Formula & Symmetry & System & Method & Conduction band minimum below the vacuum level [eV] \\
\hline
BiOS & I4/mmm & (101) face, Bi termination above O, from the bulk band edges & r²SCAN+rVV10 & 3.58 \\
MnGa₂F₆ & C2/c & (010) face, 2 F termination above 2 F and 2 Ga, from the bulk band edges & r²SCAN+U & 2.93 \\